Simulation summary

wurtzite Al0.75Sc0.25N with Y on 16.7% of the cation sites ((0001) film at +3% biaxial strain, one quasi-random Al28Sc12Y8N48 cell, uniform polarization reversal through the layered hexagonal structure) was studied in r²SCAN (remark: not checked against measurements), where its switching barrier equals 109.3 meV per formula unit and its energy of the reversed state relative to the start, with the dopants left in place equals 1.9 meV per formula unit. Within r2SCAN+rVV10, La-substituted wurtzite AlN (16.7% cation-site substitution) ((0001) film, 0% biaxial strain, one Al₄₀La₈N₄₈ SQS, lowest-barrier unconstrained switching path found, 48 f.u.) (remark: not checked against measurements) is found to have a switching barrier of 44.3 meV per formula unit. Yb-substituted wurtzite AlN (16.7% cation-site substitution) (zero stress, single Al₄₀Yb₈N₄₈ SQS, homogeneous polarization switching via the nonpolar h-BN-like phase) was studied in GGA-PBEsol (remark: not checked against measurements), where its switching barrier equals 172.7 meV per formula unit, its energy of the reversed state relative to the start, with the dopants left in place equals 3.0 meV per formula unit and its spontaneous polarization (half the charge switched along c) equals 120.1 μC/cm². Within HSE06 on r2SCAN+rVV10 geometries, Sn-substituted Pca2₁ HfO₂, 18.8% of cation sites (unstressed, one Hf₂₆Sn₆O₆₄ SQS, uniform polarization inversion, polar → tetragonal → reversed polar) (remark: not checked against measurements; the tetragonal structure is distorted) is found to have a switching barrier of 59.4 meV per formula unit. Within r²SCAN, Ge-substituted Pca2₁ ZrO₂, 6.25% of cation sites ((111) film, +2% biaxial strain, one Zr₃₀Ge₂O₆₄ SQS, lowest-barrier unconstrained switching path found, 32 f.u.) (remark: not checked against measurements; the polar phase is strongly distorted; the path passes a structure below both polar states) is found to have a switching barrier of 1.1 meV per formula unit. Within r²SCAN, Pca21-phase HfO₂ with Si on 6.25% of cation sites, the Si dopants taking adjacent cation planes normal to the polar phase's c axis in succession (stress-free Hf₃₀Si₂O₆₄ supercell, lowest-barrier unconstrained polarization reversal pathway found in 32 f.u.) (remark: not checked against measurements) is found to have a switching barrier of 18.1 meV per formula unit. Ti-substituted Pca2₁ ZrO₂, 6.25% of cation sites (unstressed, one Zr₃₀Ti₂O₆₄ SQS, uniform polarization inversion, polar → tetragonal → reversed polar) was studied in GGA-PBEsol (remark: not checked against measurements), where its switching barrier equals 37.9 meV per formula unit, its energy of the reversed state relative to the start, with the dopants left in place equals 2.4 meV per formula unit and its spontaneous polarization (half the charge switched along c) equals 53.9 μC/cm². wurtzite GaN co-doped with Mg on 8.33% of cation sites and O on 8.33% of anion sites (stress-free, one Ga₄₄Mg₄N₄₄O₄ SQS, most favourable unconstrained ferroelectric reversal path identified in a cell of 48 f.u.) was studied in r²SCAN (remark: not checked against measurements), where its switching barrier equals 102.3 meV per formula unit. polar orthorhombic (Pca21) Hf0.5Zr0.5O2 with uncompensated vacancies on 3.12% of the O sites (stress-free, one quasi-random Hf16Zr16O62 cell, uniform polarization reversal with oxygen crossing the cation planes, through Pbcm) was studied in r²SCAN (remark: not checked against measurements), where its switching barrier equals 143.7 meV per formula unit, its energy of the reversed state relative to the start, with the dopants left in place equals 0.7 meV per formula unit and its spontaneous polarization (half the charge switched along c) equals 67.0 μC/cm². Within r2SCAN+rVV10, the polar Pca2₁ phase of ZrO₂ with 6.25 cat.% Ga and compensating vacancies on 1.56% of O sites (zero stress, single Zr₃₀Ga₂O₆₃ SQS cell, homogeneous polarization switching with polar and spacer layers interchanged) (remark: not checked against measurements) is found to have a switching barrier of 29.4 meV per formula unit, an energy of the reversed state relative to the start, with the dopants left in place of 22.1 meV per formula unit and a spontaneous polarization (half the charge switched along c) of 43.3 μC/cm². HfO₂ (polar orthorhombic, No. 29) doped with Sc and Nb on 12.5% and 12.5% of the cation sites respectively (zero stress, single Hf₂₄Sc₄Nb₄O₆₄ SQS, homogeneous polarization switching via Pbcm, O ions crossing the cation planes) was studied in r2SCAN+rVV10 (remark: not checked against measurements), where its switching barrier equals 147.6 meV per formula unit, its energy of the reversed state relative to the start, with the dopants left in place equals 1.3 meV per formula unit and its spontaneous polarization (half the charge switched along c) equals 67.6 μC/cm². Within HSE06 on r2SCAN+rVV10 geometries, the polar Pca2₁ phase of Hf₀.₅Zr₀.₅O₂ with 3.12 cat.% Ca and compensating vacancies on 1.56% of O sites (ε = -1% (biaxial), (001) film, Zr₁₆Hf₁₅CaO₆₃ SQS supercell, uniform P reversal, oxygen moving across the cation planes via a Pbcm structure) (remark: not checked against measurements) is found to have a switching barrier of 174.4 meV per formula unit. oxygen-doped wurtzite Al₀.₇₅Sc₀.₂₅N (12.5% of the anion sites) with 4.17% compensating cation vacancies (stress-free, one Al₃₄Sc₁₂N₄₂O₆ SQS, most favourable unconstrained ferroelectric reversal path identified in a cell of 48 f.u.) was studied in HSE06 on r2SCAN+rVV10 geometries (remark: not checked against measurements), where its switching barrier equals 67.9 meV per formula unit. wurtzite Al0.67Sc0.33N with Mg on 8.33% of the cation sites and O on 8.33% of the anion sites (stress-free, one quasi-random Al28Sc16Mg4N44O4 cell, lowest unconstrained path found for polarization reversal in 48 formula units) was studied in r2SCAN+rVV10 (remark: not checked against measurements), where its switching barrier equals 56.4 meV per formula unit. Within GGA-PBEsol, the polar Pca2₁ phase of Hf₀.₅Zr₀.₅O₂ with 12.5 cat.% In and compensating vacancies on 3.12% of O sites (stress-free, one Hf₁₄Zr₁₄In₄O₆₂ SQS, most favourable unconstrained ferroelectric reversal path identified in a cell of 32 f.u.) (remark: not checked against measurements) is found to have a switching barrier of 22.0 meV per formula unit. Within r2SCAN+rVV10, Hf₀.₅Zr₀.₅O₂ (polar orthorhombic, No. 29) doped with Lu and Ta on 6.25% and 6.25% of the cation sites respectively (unstressed, one Hf₁₄Zr₁₄Lu₂Ta₂O₆₄ SQS, uniform polarization inversion, polar → tetragonal → reversed polar) (remark: not checked against measurements) is found to have a switching barrier of 58.3 meV per formula unit, an energy of the reversed state relative to the start, with the dopants left in place of -3.2 meV per formula unit and a spontaneous polarization (half the charge switched along c) of 53.6 μC/cm². Within r²SCAN, Ca-Si co-doped wurtzite AlN with 8.33% Ca and 8.33% Si on the cation sites ((0001) film, -3% biaxial strain, one Al₄₀Ca₄Si₄N₄₈ SQS, lowest-barrier unconstrained switching path found, 48 f.u.) (remark: not checked against measurements) is found to have a switching barrier of 84.0 meV per formula unit. Pca21-phase HfO₂ doped with 12.5% Y and 6.25% Ge (cation-site basis) and containing 3.12% compensating O vacancies (O-site basis) (stress-free, one Hf₂₆Y₄Ge₂O₆₂ SQS, most favourable unconstrained ferroelectric reversal path identified in a cell of 32 f.u.) was studied in r²SCAN (remark: not checked against measurements), where its switching barrier equals 21.0 meV per formula unit. Within r²SCAN, polar orthorhombic HfO₂ (space group Pca2_1) with 12.5% of the cations replaced by Ta and 6.25% of the anions replaced by N (unstressed, one Hf₂₈Ta₄O₆₀N₄ SQS, uniform polarization inversion, polar → tetragonal → reversed polar) (remark: not checked against measurements; the tetragonal structure is distorted) is found to have a switching barrier of 74.4 meV per formula unit, an energy of the reversed state relative to the start, with the dopants left in place of -0.5 meV per formula unit and a spontaneous polarization (half the charge switched along c) of 52.6 μC/cm². Within r²SCAN, oxygen-doped wurtzite AlN (6.25% of the anion sites) with 2.08% compensating cation vacancies (free of stress, Al₄₇N₄₅O₃ per cell, coherent 180° polarization switching through the hexagonal layered form) (remark: not checked against measurements) is found to have a switching barrier of 215.9 meV per formula unit and an energy of the reversed state relative to the start, with the dopants left in place of 0.0 meV per formula unit. Ce-substituted Pca2₁ Hf₀.₅Zr₀.₅O₂, 18.8% of cation sites (zero stress, single Hf₁₃Zr₁₃Ce₆O₆₄ SQS, homogeneous polarization switching via Pbcm, O ions crossing the cation planes) was studied in GGA-PBEsol (remark: not checked against measurements), where its switching barrier equals 138.1 meV per formula unit, its energy of the reversed state relative to the start, with the dopants left in place equals 2.3 meV per formula unit and its spontaneous polarization (half the charge switched along c) equals 74.2 μC/cm². Within r2SCAN+rVV10, the polar Pca2₁ phase of HfO₂ with 18.8 cat.% In and compensating vacancies on 4.69% of O sites (zero stress, single Hf₂₆In₆O₆₁ SQS, homogeneous polarization switching via Pbcm, O ions crossing the cation planes) (remark: not checked against measurements) is found to have a switching barrier of 186.5 meV per formula unit, an energy of the reversed state relative to the start, with the dopants left in place of -0.8 meV per formula unit and a spontaneous polarization (half the charge switched along c) of 71.4 μC/cm². Ge-substituted Pca2₁ Hf₀.₅Zr₀.₅O₂, 3.12% of cation sites (zero stress, single Zr₁₆Hf₁₅GeO₆₄ SQS, homogeneous polarization switching via Pbcm, O ions crossing the cation planes) was studied in r²SCAN (remark: not checked against measurements), where its switching barrier equals 165.5 meV per formula unit, its energy of the reversed state relative to the start, with the dopants left in place equals 0.3 meV per formula unit and its spontaneous polarization (half the charge switched along c) equals 73.0 μC/cm². Within r2SCAN+rVV10, the polar Pca2₁ phase of HfO₂ with 3.12 cat.% Mg and compensating vacancies on 1.56% of O sites ((001) thin film, in-plane biaxial strain -1%, one Hf₃₁MgO₆₃ quasirandom supercell, homogeneous ferroelectric switching with the path passing through the tetragonal polymorph) (remark: not checked against measurements) is found to have a switching barrier of 72.5 meV per formula unit, an energy of the reversed state relative to the start, with the dopants left in place of 10.5 meV per formula unit and a spontaneous polarization (half the charge switched along c) of 53.1 μC/cm².